First-principles data

Q: What does r²SCAN give for CaK<sub>2</sub>P<sub>2</sub>O<sub>7</sub> in P2<sub>1</sub>/c, No. 14?
A: The energy separation between the two highest valence bands is 0.00 eV.

Q: What does r2SCAN+rVV10 give for C<sub>14</sub>H<sub>16</sub>F<sub>2</sub>N<sub>2</sub>O<sub>3</sub> in P-1, No. 2?
A: The energy separation between the two highest valence bands is 0.11 eV.

Q: What does r2SCAN+rVV10 give for CdTlPS<sub>4</sub> in P2<sub>1</sub>/m, No. 11?
A: The energy separation between the two highest valence bands is 0.11 eV.

Q: What does r2SCAN+rVV10 give for GaRb<sub>2</sub>BS<sub>4</sub> in Fddd, No. 70?
A: The energy separation between the two highest valence bands is 0.00 eV.

Q: What does r2SCAN+rVV10 give for GaCsCl<sub>4</sub> in Pnma, No. 62?
A: The energy separation between the two highest valence bands is 0.00 eV.

Task: estimate the r2SCAN+rVV10 result for Tl<sub>2</sub>CsSb<sub>2</sub>Cl<sub>9</sub> in P-3m1, No. 164.
Answer: energy separation between the two highest valence bands 2.10 eV

Q: What does r²SCAN give for Cd<sub>5</sub>B<sub>3</sub>O<sub>9</sub>Cl in Cm, No. 8?
A: The energy separation between the two highest valence bands is 0.05 eV.

Q: What does r2SCAN+U+rVV10 give for C<sub>2</sub>H<sub>10</sub>Cr<sub>2</sub>N<sub>2</sub>O<sub>7</sub> in C2/c, No. 15?
A: The energy separation between the two highest valence bands is 0.00 eV.

Task: estimate the r²SCAN result for Ta<sub>2</sub>O<sub>5</sub> in C2/m, No. 12.
Answer: energy separation between the two highest valence bands 0.07 eV

Q: What does r²SCAN give for RbBiSe<sub>2</sub>O<sub>8</sub> in P-3, No. 147?
A: The energy separation between the two highest valence bands is 0.49 eV.

Q: What does r²SCAN give for K3TmSi2O7 in P63/mcm?
A: The energy separation between the two highest valence bands is 0.00 eV.

Task: estimate the r2SCAN+rVV10 result for CsTm5Te8 in C2/m.
Answer: energy separation between the two highest valence bands 0.01 eV

Q: What does r²SCAN give for WTiMgBa<sub>3</sub>O<sub>9</sub> in P6<sub>3</sub>mc, No. 186?
A: The energy separation between the two highest valence bands is 0.00 eV.

Q: What does r²SCAN give for OsCd2H6 in Fm-3m?
A: The energy separation between the two highest valence bands is 0.00 eV.

Q: What does r²SCAN give for Cu2CdGeSe2S2 in Fmm2?
A: The energy separation between the two highest valence bands is 0.00 eV.

Q: What does r²SCAN give for La<sub>5</sub>TlS<sub>8</sub> in I-4, No. 82?
A: The energy separation between the two highest valence bands is 0.76 eV.

Q: What does r²SCAN give for NaBiWO<sub>8</sub>S in I-4, No. 82?
A: The energy separation between the two highest valence bands is 0.23 eV.

Task: estimate the r²SCAN result for Ca<sub>2</sub>SrH<sub>6</sub> in Immm, No. 71.
Answer: energy separation between the two highest valence bands 2.40 eV

Q: What does r²SCAN give for Ta<sub>2</sub>La<sub>2</sub>CaN<sub>6</sub> in I4/mmm, No. 139?
A: The energy separation between the two highest valence bands is 0.19 eV.

Task: estimate the r2SCAN+U result for Mo<sub>3</sub>Zn<sub>2</sub>O<sub>8</sub> in P6<sub>3</sub>mc, No. 186.
Answer: energy separation between the two highest valence bands 0.00 eV

Task: estimate the r2SCAN+rVV10 result for VOF<sub>3</sub> in Pca2<sub>1</sub>, No. 29.
Answer: energy separation between the two highest valence bands 0.00 eV

Q: What does r²SCAN give for Y<sub>4</sub>O<sub>4</sub>Se<sub>3</sub> in Amm2, No. 38?
A: The energy separation between the two highest valence bands is 0.22 eV.

Task: estimate the r²SCAN result for ScTaIr2Sb2 in Pmn21.
Answer: energy separation between the two highest valence bands 0.26 eV

Q: What does r²SCAN give for CsZnPdF5 in Imma?
A: The energy separation between the two highest valence bands is 0.89 eV.